DFT results

[DD-PBE0 on HSE06 geometries] α-Al2O3 (R-3c), As-on-Al substitution, charge -1, spin 1/2, about C3 symmetry, nucleus: Al with 6 O at 1.87 to 1.98 Å, 3.19 Å from the atom with the most spin: quadrupole coupling eQVzz/h of ²⁷Al = 2.36 MHz, net spin on the atom (in its Voronoi cell) = 0.010 electrons
[PBEsol on HSE06 geometries] aluminum nitride (AlN), complex of H in an interstitial position and interstitial N, charge -1, spin 1/2, about Cs symmetry, nucleus: Al with 5 N at 1.92 to 1.99 Å, 1.94 Å from the atom with the most spin, mean of 2 alike (remark: this charge is never the stable one): quadrupole coupling eQVzz/h of ²⁷Al = 4.04 MHz, net spin on the atom (in its Voronoi cell) = 0.006 electrons